Calculated properties

PBE0-D3(BJ) run on gas-phase reaction TaCl4(NEtMe) → TaCl4 + NEtMe finished: Ta-N distance to the leaving ligand in the reactant = 1.899 Å, total Wiberg-Mayer bond order to the leaving ligand = 1.25, relaxed force constant of the bond that breaks = 440 N/m, Bader charge on the leaving ligand in the reactant = -0.29 e, electronic dissociation energy to unrelaxed fragments = 435 kJ/mol
PBE0-D3(BJ) run on gas-phase reaction TaCl2(NH2)3 → TaCl2(NH2)2 + NH2 finished: Ta-N distance to the leaving ligand in the reactant = 1.980 Å, total Wiberg-Mayer bond order to the leaving ligand = 1.03, relaxed force constant of the bond that breaks = 350 N/m, Bader charge on the leaving ligand in the reactant = -0.52 e, electronic dissociation energy to unrelaxed fragments = 444 kJ/mol
PBE0-D3(BJ) run on gas-phase reaction Ta(NEt)(NH2)3 → Ta(NEt)(NH2)2 + NH2 finished: Ta-N distance to the leaving ligand in the reactant = 1.991 Å, total Wiberg-Mayer bond order to the leaving ligand = 0.99, relaxed force constant of the bond that breaks = 342 N/m, Bader charge on the leaving ligand in the reactant = -0.58 e, electronic dissociation energy to unrelaxed fragments = 457 kJ/mol
PBE0-D3(BJ) run on gas-phase reaction TaF4(NH2) → TaF4 + NH2 finished: Ta-N distance to the leaving ligand in the reactant = 1.941 Å, total Wiberg-Mayer bond order to the leaving ligand = 1.13, relaxed force constant of the bond that breaks = 429 N/m, Bader charge on the leaving ligand in the reactant = -0.46 e, electronic dissociation energy to unrelaxed fragments = 460 kJ/mol